First-principles data

Formula & Space group & Case & Method & Result \\
\hline
CdPbSSe & Pmm2 & - & LDA & mean electron mass 0.31 m_e \\
WMoS$_2$Se$_2$ & - & 2D slab, +1.6% biaxial strain in its plane & PBEsol & ionization energy 5.59 eV \\